{"compound": "rearranged form of bare β-Si3N4(0001)", "system": "recoil ejection of N from the surface, kick 50° from the outward normal at a random open azimuth to the N atom, which has 2 N-Si bonds to the surface and is outermost, 1.50 nm² cell at 0 K", "method": "r2SCAN molecular dynamics", "remark": "not checked against measurements", "outward kinetic energy left to the N once it has escaped (estimated after a recoil of 10.76 eV) [eV]": 0.12, "outward kinetic energy left to the N once it has escaped (estimated after a recoil of 12.25 eV) [eV]": 0.78, "outward kinetic energy left to the N once it has escaped (estimated after a recoil of 16.72 eV) [eV]": 2.77}
{"compound": "bare cubic TaN(100)", "system": "recoil ejection of N from the surface, topmost N, bonded to 5 Ta atoms of the slab, initial velocity along the outward normal, 0.77 nm² supercell, T = 0 K", "method": "r2SCAN molecular dynamics", "remark": "not checked against measurements; r2SCAN probably overstates the slab's magnetism", "outward kinetic energy left to the N once it has escaped (estimated after a recoil of 7.99 eV) [eV]": 0.25, "outward kinetic energy left to the N once it has escaped (estimated after a recoil of 10.69 eV) [eV]": 3.05}
{"compound": "bare GaN(10-10)", "system": "recoil ejection of N from the surface, kick 25° from the outward normal at a random open azimuth to the N atom, which has 3 N-Ga bonds to the surface and is outermost, 0.99 nm² cell at 0 K", "method": "r2SCAN molecular dynamics", "remark": "not checked against measurements", "outward kinetic energy left to the N once it has escaped (estimated after a recoil of 8.838 eV) [eV]": 0.40, "outward kinetic energy left to the N once it has escaped (estimated after a recoil of 10.98 eV) [eV]": 2.42}
{"compound": "clean AlN(10-10) surface", "system": "recoil ejection of N from the surface, topmost N, bonded to 3 Al atoms of the slab, initial velocity along the outward normal, 0.93 nm² supercell, T = 0 K", "method": "r2SCAN molecular dynamics", "remark": "not checked against measurements", "outward kinetic energy left to the N once it has escaped (estimated after a recoil of 11.28 eV) [eV]": 0.77, "outward kinetic energy left to the N once it has escaped (estimated after a recoil of 12.87 eV) [eV]": 2.89}